Computed values

Q: What does PET-MAD-S 1.6 (machine-learned potential) give for trigonal AsBrZn2 (P3m1) (+3% equibiaxial strain in (11-20))?
A: The E_strain is 7.221 meV/atom and the mean in-plane stress σ∥ (positive = tensile) is 1.351 GPa.

Q: What does rigid-ion Morse (force field) give for tetragonal Cu2O2Sr (I4_1/amd) (-1% equibiaxial strain in (110)) (remark: doubtful: it relaxed to a cell whose proportions differ from the given one's by over 8%)?
A: The E_strain is 1.135 meV/atom and the mean in-plane stress σ∥ (positive = tensile) is -1.334 GPa.